First-principles data

## IrCu5Al4(010) surface (C2/m), 6.0 Å film
PBEsol results
nearest-neighbor distance averaged over all atoms: 2.447 Å
slab thickness between the outermost nuclei: 4.339 Å
shortest interatomic distance: 2.389 Å

## PdNiGeSi (Pmc21), (010) surface, 18.2 Å film
PBEsol results
calculated band gap E_g: 0.0 eV